{"compound": "tetragonal Ru2FeSi", "space_group": "P4/mmm, #123", "method": "r2SCAN meta-GGA", "L* value": 79, "CIELAB red-green coordinate a*": -3, "b* value": 4, "metric chroma C*ab": 5}
{"compound": "tetragonal MgFe2Pd9", "space_group": "P4/mmm, #123", "method": "r2SCAN meta-GGA", "volume per atom [Å³ per atom]": 14.6}
{"compound": "C10H9AuBrNS", "space_group": "P-1", "method": "r2SCAN + spin-orbit coupling", "valence-band spin splitting [meV]": 0.00, "valence-band spin-splitting constant [eV Å]": 0.00, "conduction band spin-splitting energy [meV]": 0.00, "coefficient α of the linear-in-k spin splitting in the conduction band [eV Å]": 0.00}
{"compound": "rhombohedral Co2IrPd", "space_group": "R-3m, #166", "method": "r2SCAN meta-GGA", "net spin moment [Bohr magnetons per atom]": 1.24}
{"compound": "monoclinic KCdCl2F", "space_group": "P21/m, #11", "method": "r2SCAN+rVV10", "m*h,b [mₑ]": 3.0, "hole effective mass at 2° from the c axis [mₑ]": 14}
{"compound": "rhombohedral BaPdCu2Ga4", "space_group": "R-3m, #166", "method": "r2SCAN meta-GGA", "volume per atom [Å³ per atom]": 18.9}
{"compound": "YAuOSe", "space_group": "Cmme", "method": "r2SCAN meta-GGA", "energy offset between the first and second valence bands [eV]": 0.88}
{"compound": "orthorhombic Cu5AuZn6", "space_group": "Cmmm, #65", "method": "r2SCAN meta-GGA", "reflectance at 450 nm [%]": 57, "reflectance at 550 nm [%]": 61, "reflectance at 633 nm [%]": 77, "reflectance at 650 nm [%]": 83}
{"compound": "Cs3FeCl5", "space_group": "I4/mcm", "method": "r2SCAN+U+rVV10", "μ0M [T]": 0.15}
{"compound": "orthorhombic C8H8O4W", "space_group": "Aea2, #41", "method": "r2SCAN+rVV10", "electron band mass [mₑ]": 2.40}
{"compound": "orthorhombic FrCeAgS3", "space_group": "Cmcm, #63", "method": "r2SCAN+rVV10 shifted to the HSE06 gap", "a-axis refractive index at 589 nm": 3.21, "nb(589 nm)": 2.45, "index of refraction along c at a wavelength of 589 nm": 3.41}
{"compound": "FeGe", "space_group": "Pnma", "method": "r2SCAN meta-GGA", "unscreened Drude ħω_p [eV]": 4.20, "minimum unscreened plasma energy over polarizations [eV]": 3.46, "lowest plasmon energy [eV]": 19.11, "opaque-surface solar absorptance α_sol [%]": 44, "visible light transmission (VLT) through a 10 nm film [%]": 25, "hyperbolic spectral bandwidth Δ(ħω) [eV]": 0.00}